First-principles data

compound	space group	system	functional	remark	result
interstitial oxygen near the interfaces of SiO2 with the two polar faces of 4H-SiC (model 3)	-	5.6 Å into 4H-SiC from interface 1, Si face (0001) of 4H-SiC against SiO2, bonded to 1 C + 2 Si at charge +2 and to 4 Si at charge -2	HSE06	one site in one model; a metastable level; a charge may be bound only by the small cell; its depth differs with its charge; this method missed its lab check; includes rebonding	configuration-coordinate difference ΔQ between the -1 and -2 charge states 16.2 amu^½ Å
corundum (Al2O3)	-	substitutional Te impurity at the O site, μ_tot(q = +2) = 0 μB, μ_tot(q = +1) = 1 μB	r2SCAN	-	configuration-coordinate difference ΔQ between the q = +2 and q = +1 equilibrium geometries 2.54 amu^½ Å; maximum atomic displacement between charge states +2 and +1 0.24 Å
GaN	-	F–Li defect pair (F(i)–Li(Ga)), μ_tot(q = +1) = 0 μB, μ_tot(q = 0) = 1 μB	r2SCAN	the same atoms are lower as another defect; the spin is unsure; may be a broken-symmetry spin state; one charge would lose its carrier to a band	configuration-coordinate difference ΔQ between the q = +1 and q = 0 equilibrium geometries 2.72 amu^½ Å; maximum atomic displacement between charge states +1 and 0 0.45 Å
beta-Ga2O3	C2/m	substitutional Re impurity at the Ga site, 6-fold O-coordinated Ga site, mean distance 2.00 Å, total magnetic moment 2 μB for q = +2 and 3 μB for q = +1	HSE06	-	configuration-coordinate difference ΔQ between the q = +2 and q = +1 equilibrium geometries 1.64 amu^½ Å; maximum atomic displacement between charge states +2 and +1 0.10 Å